{"compound": "α-quartz silicon(IV) oxide", "system": "pair made of C incorporated on the O sublattice and Mg incorporated on the Si sublattice, charge -1, spin 1/2, about C1 symmetry, nucleus: O with 2 Si at 1.60 to 1.65 Å, 2.83 Å from the atom with the most spin", "method": "r2SCAN on HSE06 geometries", "eQV_zz/h at the ¹⁷O nucleus [MHz]": -5.69, "N↑ − N↓ in the atom's Voronoi cell [electrons]": 0.008}